[r2SCAN] YbAu (space group Pm-3m, No. 221): magnetic moment per atom = 0.00 μ_B/atom
[r2SCAN] HfNbS4 (space group P2/m, No. 10): magnetic moment per atom = 0.00 μ_B/atom